{"compound": "lutetium vanadate", "space_group": "C2/c", "system": "Re incorporated on the Lu sublattice (Re_{Lu}), site fraction 1/4", "method": "PBEsol", "net spin magnetic moment per cell [μ_B]": 2}
{"compound": "Cs2GeF2Cl4", "space_group": "I4/mmm", "system": "Al incorporated on the Ge sublattice (Al_{Ge}), site fraction 1/4", "method": "PBEsol", "remark": "doubtful", "net spin magnetic moment per cell [μ_B]": 0.444, "highest spin magnetic moment among all atomic sites [μ_B]": 0.045}
{"compound": "dinickel orthosilicate spinel", "system": "Be incorporated on the Ni sublattice (Be_{Ni}), 12.5% Be doping", "method": "r²SCAN+rVV10", "net spin magnetic moment per cell [μ_B]": 14, "highest spin magnetic moment among all atomic sites [μ_B]": 1.679}
{"compound": "Rb4CuSi2O7", "space_group": "P-1", "system": "neutral vacancy on the Rb sublattice (V_{Rb}) (11-fold site), supercell size: 28 atoms", "method": "r2SCAN", "remark": "doubtful", "net spin magnetic moment per cell [μ_B]": 0.144, "highest spin magnetic moment among all atomic sites [μ_B]": 0.368}